HSE06@PBE predicts that a two-dimensional structure of Sb2Se3 (diantimony triselenide) has an ionization energy of 5.5 eV.
optB88-vdW predicts that a two-dimensional structure of 1T-platinum(IV) selenide (2L) has an ionization energy of 5.2 eV.